With Meep, on r2SCAN, we obtain for YScS$_2$ (yttrium scandium sulfide) (R-3m) a wire-grid extinction ratio at 365 nm of 1.4 dB and a wire-grid transmittance at 365 nm of 74 %.
With Meep, on r2SCAN, we obtain for Gd4AsSe3 (I4/mmm) a wire-grid extinction ratio at 365 nm of 10.1 dB and a wire-grid transmittance at 365 nm of 76 %.
With Meep, on r2SCAN+rVV10, we obtain for Co$_2$ZnSn intermetallic (Fm-3m) a wire-grid extinction ratio at 365 nm of 20.4 dB and a wire-grid transmittance at 365 nm of 68 %.
Calculations on MgCu2-type BaRh$_2$ with Meep, on r2SCAN yield a wire-grid extinction ratio at 365 nm of 30.5 dB and a wire-grid transmittance at 365 nm of 65 %.
With Meep, on r2SCAN, we obtain for Pd$_4$Ag$_3$ intermetallic (R-3m) a wire-grid extinction ratio at 365 nm of 21.6 dB and a wire-grid transmittance at 365 nm of 65 %.
With Meep, on r2SCAN+rVV10, we obtain for Ni$_2$MnGa intermetallic (I4/mmm) a wire-grid extinction ratio at 365 nm of 26.3 dB and a wire-grid transmittance at 365 nm of 66 %.
Calculations on Ni$_5$O$_6$ (nickel oxide) (C2/m) with Meep, on r2SCAN with the gap of HSE06 yield a wire-grid extinction ratio at 365 nm of 17.2 dB and a wire-grid transmittance at 365 nm of 73 %.
With Meep, on r2SCAN, we obtain for La$_5$PdSe$_4$ (lanthanum palladium selenide) (I4/mmm) a wire-grid extinction ratio at 365 nm of 12.0 dB and a wire-grid transmittance at 365 nm of 69 %.
With Meep, on r2SCAN, we obtain for ordered YGe$_{0.25}$Si$_{0.75}$ (Pmm2) a wire-grid extinction ratio at 365 nm of 32.4 dB and a wire-grid transmittance at 365 nm of 65 %.
Calculations on Tl3O4 (Fd-3m) (gap: HSE06, wavelength: 365, period: 100, width: 30, height: 150) with Meep, on PBEsol yield a wire-grid extinction ratio at 365 nm of 6.2 dB and a wire-grid transmittance at 365 nm of 81 %.
With Meep, on r2SCAN, we obtain for Si3C (P-4m2) a wire-grid extinction ratio at 365 nm of 23.8 dB and a wire-grid transmittance at 365 nm of 60 %.
With Meep, on r2SCAN+rVV10, we obtain for Ta$_2$VSe$_6$ (tantalum vanadium selenide) (C2/m) a wire-grid extinction ratio at 365 nm of 16.3 dB and a wire-grid transmittance at 365 nm of 72 %.
Calculations on Fe$_5$GeB$_2$ (I4/mcm) with Meep, on r2SCAN yield a wire-grid extinction ratio at 365 nm of 26.6 dB and a wire-grid transmittance at 365 nm of 65 %.
Calculations on dysprosium (P6$_3$/mmc) with Meep, on r2SCAN yield a wire-grid extinction ratio at 365 nm of 24.8 dB and a wire-grid transmittance at 365 nm of 67 %.
With Meep, on r2SCAN+rVV10, we obtain for half-Heusler TiFeSb a wire-grid extinction ratio at 365 nm of 42.3 dB and a wire-grid transmittance at 365 nm of 62 %.
Calculations on La$_5$Os$_2$O$_{12}$ (lanthanum osmium oxide) (C2/m) with Meep, on r2SCAN with the gap of HSE06 yield a wire-grid extinction ratio at 365 nm of 1.9 dB and a wire-grid transmittance at 365 nm of 93 %.
Calculations on HfTe (P4/nmm) with Meep, on r2SCAN yield a wire-grid extinction ratio at 365 nm of 25.8 dB and a wire-grid transmittance at 365 nm of 66 %.
With an index that was given by hand, we obtain for rocksalt scandium monobismuthide (Fm-3m) (gap: HSE06, wavelength: 365, period: 100, width: 30, height: 150) (remark: with an index that was given by hand) a wire-grid extinction ratio at 365 nm of 31.9 dB, a wire-grid transmittance at 365 nm of 68 %, a film's refractive index n at 365 nm of 2.35 and a film's extinction coefficient k at 365 nm of 3.24.
With Meep, on r2SCAN, we obtain for Heusler ScPd2Al (Fm-3m) a wire-grid extinction ratio at 365 nm of 20.8 dB and a wire-grid transmittance at 365 nm of 68 %.
Calculations on FeVMoO7 (P-1) with Meep, on r2SCAN+U with the gap of HSE06 yield a wire-grid extinction ratio at 365 nm of 0.2 dB and a wire-grid transmittance at 365 nm of 96 %.
Calculations on Zn$_3$Au$_9$Pr (C2/m) with Meep, on r2SCAN yield a wire-grid extinction ratio at 365 nm of 20.7 dB and a wire-grid transmittance at 365 nm of 64 %.
Calculations on Sc$_3$Zn$_3$O (scandium zinc oxide) (Fd-3m) with Meep, on r2SCAN yield a wire-grid extinction ratio at 365 nm of 25.0 dB and a wire-grid transmittance at 365 nm of 65 %.
With Meep, on r2SCAN, we obtain for HfNbB$_2$ (hafnium niobium boride) (Amm2) a wire-grid extinction ratio at 365 nm of 34.9 dB and a wire-grid transmittance at 365 nm of 64 %.
Calculations on BaCa$_2$Ge$_4$ (barium calcium germanide) (Immm) with Meep, on r2SCAN yield a wire-grid extinction ratio at 365 nm of 29.7 dB and a wire-grid transmittance at 365 nm of 65 %.
Calculations on CsNiI$_3$ (cesium nickel iodide) (P6$_3$/mmc) with Meep, on r2SCAN with the gap of HSE06 yield a wire-grid extinction ratio at 365 nm of 6.7 dB and a wire-grid transmittance at 365 nm of 77 %.
With Meep, on r2SCAN with the gap of HSE06, we obtain for Sr2TbRuO6 (P21/c) a wire-grid extinction ratio at 365 nm of 6.3 dB and a wire-grid transmittance at 365 nm of 81 %.
With Meep, on r2SCAN, we obtain for hexagonal MnPtGa (P6$_3$/mmc) a wire-grid extinction ratio at 365 nm of 24.6 dB and a wire-grid transmittance at 365 nm of 65 %.
Calculations on LaNiTeO6 (C2) with Meep, on r2SCAN with the gap of HSE06 yield a wire-grid extinction ratio at 365 nm of 0.6 dB and a wire-grid transmittance at 365 nm of 95 %.
With Meep, on r2SCAN+rVV10, we obtain for 1T-TiTe2 (P-3m1) a wire-grid extinction ratio at 365 nm of 28.1 dB and a wire-grid transmittance at 365 nm of 65 %.
With Meep, on r2SCAN, we obtain for Pd$_2$Te (palladium telluride) (Pnma) a wire-grid extinction ratio at 365 nm of 22.4 dB and a wire-grid transmittance at 365 nm of 65 %.
Calculations on 3R-calcium disilicide (R-3m) with Meep, on r2SCAN yield a wire-grid extinction ratio at 365 nm of 35.4 dB and a wire-grid transmittance at 365 nm of 64 %.
Calculations on BaAuSb (barium gold antimonide) (P6$_3$/mmc) with Meep, on r2SCAN yield a wire-grid extinction ratio at 365 nm of 22.0 dB and a wire-grid transmittance at 365 nm of 66 %.